Calculated properties

Within rev-vdW-DF2//r²SCAN+rVV10, the reaction MoO2Br2 → MoO2Br* + Br* at a full inhibitor layer of acetic acid (bound by AcOH → C2H3O* + O* + ½ H2; 3.9 per nm²), less one molecule per cell, on bare Mo(110) surface (1.54 nm² supercell) (remark: not checked against measurements; an unconfirmed saddle) is found to have a transition-state energy relative to the separated reactants of -2.15 eV and a reaction barrier from the adsorbed state of 0.49 eV. Within HSE06-D3(BJ)//r²SCAN+rVV10, the reaction O-[C3H9Si]* + Ru(acac)2(CO)2 → O-Ru(acac)(CO)2* + [C3H9Si]acac (Ru(acac)2(CO)2 = bis(acetylacetonato)dicarbonylruthenium) at a full inhibitor layer of (dimethylamino)trimethylsilane (bound by SiMe3(NMe2) + H* → SiC3H9* + C2H7N; 2.8 per nm²) on amorphous SiO2 with 4.1 OH per 100 Å² of surface (1.45 nm² supercell) (remark: not checked against measurements; from a constrained structure, not a true saddle; one patch of a glass that a learned potential made; the slab has a lower form) is found to have a transition-state energy relative to the separated reactants of 3.24 eV and a reaction barrier from the adsorbed state of 4.14 eV.